LaGa2 (P6/mmm), elements: metals by r²SCAN (remark: another defect is cheaper) => minimum site-exchange energy of two unlike atoms 4.51 eV
YAl3 (P63/mmc), elements: metals by r²SCAN => minimum site-exchange energy of two unlike atoms 3.28 eV
CsZn4As3 (P4/mmm), elements: metals by r²SCAN+rVV10 => minimum site-exchange energy of two unlike atoms 2.52 eV
ErPdSb (F-43m), elements: metals by r²SCAN (remark: another defect is cheaper) => minimum site-exchange energy of two unlike atoms 6.73 eV